Simulation summary

- amorphous oxide with a metal composition of In:Ga:Zn = 1:2:1, In atom (neighbours O at 2.09, 2.14, 2.17, 2.18, 2.20 and 2.27 Å; nearest metal Zn at 3.03 Å; 4.89 Å from the defect) at an O vacancy (charge +1; the missing O was bonded to 1 In, 1 Ga and 1 Zn; nearest metals In at 1.9 Å, Zn at 2.0 Å, Ga at 2.7 Å, Zn at 3.4 Å and Ga at 3.5 Å): DFT (r2SCAN) (remark: a learned potential made the glass; it may ionize in a larger cell; this form is never the stable one in HSE06) spin-up minus spin-down s-electron count in the atomic PAW sphere 0.003 electrons, np↑ − np↓ within the atomic PAW sphere 0.001 electrons, d component of the site-projected spin magnetisation (PAW sphere) 0.001 electrons
- a-InGaZnO4, O atom (neighbours Ga at 1.85 Å (which has 4 O), In at 2.12 Å (5 O), In at 2.19 Å (4 O); 3.22 Å from the defect) at an O vacancy (charge +1; the missing O was bonded to 1 In and 3 Zn; nearest metals Zn at 1.9 Å, Zn at 2.0 Å, In at 2.2 Å, Zn at 2.4 Å and Ga at 3.4 Å): LAK on r2SCAN geometries (remark: a learned potential made the glass; it may ionize in a larger cell; this form is never the stable one in HSE06) spin-up minus spin-down s-electron count in the atomic PAW sphere 0.011 electrons, np↑ − np↓ within the atomic PAW sphere 0.042 electrons